formula	symmetry	theory	result	measured
Cd₃Se₂S	Cc	HSE06	computed least direct gap 1.65 eV	-
cadmium indium selenide	I4̄2m	HSE06	computed least direct gap 1.66 eV	CdIn2Se4 (pseudocubic, P-42m): smallest direct gap = 1.72 eV (300 K, optical)
diindium pentatelluride(I)	Cc	HSE06	computed least direct gap 1.64 eV	-
AgCu₂TaS₄	P4̄2m	r2SCANh	computed least direct gap 3.23 eV; computed band gap with spin-orbit coupling 2.65 eV; density 4.89 g/cm³; energy above competing phases -9 meV/atom	-